With DFT-PBE, we obtain for Ti₃VSi₂Ge₂ (Pmmm) (at 12 GPa) a lowest q = 0 optical phonon frequency ν_opt (minus sign if imaginary) of 78.78 cm-1. Calculations on Ru₃Co₂Al₅ (P2/m) with SevenNet-0 (machine-learned potential) yield a lowest q = 0 optical phonon frequency ν_opt (minus sign if imaginary) of 92.52 cm-1. Calculations on Y₃Sc₂InSb₆ (P3m1) with PET-OMAD-S (machine-learned potential) yield a lowest q = 0 optical phonon frequency ν_opt (minus sign if imaginary) of 38.18 cm-1. Calculations on β-Y2Si2O7 (C2/m) with PET-OMAD-S (machine-learned potential) yield a lowest q = 0 optical phonon frequency ν_opt (minus sign if imaginary) of 111.0 cm-1. With PET-OMat-S (machine-learned potential), we obtain for TiWAs₂ (Imm2) (-1% biaxial strain in the (010) plane) a lowest q = 0 optical phonon frequency ν_opt (minus sign if imaginary) of 139.6 cm-1. With PET-OMAD-S (machine-learned potential), we obtain for ZrTaC₂ (P4/mmm) (+4.5% shear strain between [001] and [110]) a lowest q = 0 optical phonon frequency ν_opt (minus sign if imaginary) of 184.3 cm-1. With RPBE, we obtain for Li₃LaBi₂ (P3̄m1) (+1% biaxial strain in the (0001) plane) a lowest q = 0 optical phonon frequency ν_opt (minus sign if imaginary) of 57.47 cm-1. Calculations on LiScAs2O7 (C2) with DFT-PBE yield a lowest q = 0 optical phonon frequency ν_opt (minus sign if imaginary) of -36.73 cm-1, a mean high-frequency relative permittivity of 3.492 and a long-wavelength refractive index n_∞ averaged over polarisation directions of 1.869. With PET-OMAD-S (machine-learned potential), we obtain for BaCaPd₄P₄ (I4/mmm) a lowest q = 0 optical phonon frequency ν_opt (minus sign if imaginary) of 70.79 cm-1. With PET-OMAD-S (machine-learned potential), we obtain for YSc₅N₆ (P2/m) a lowest q = 0 optical phonon frequency ν_opt (minus sign if imaginary) of 163.8 cm-1. With PBE+D3(BJ), we obtain for HfZrSSe3 (P3m1) (+1.5% biaxial strain in the (0001) plane) a lowest q = 0 optical phonon frequency ν_opt (minus sign if imaginary) of 26.58 cm-1. With DFT (r2SCAN), we obtain for YScAlN₃ (P3m1) a lowest q = 0 optical phonon frequency ν_opt (minus sign if imaginary) of 146.6 cm-1.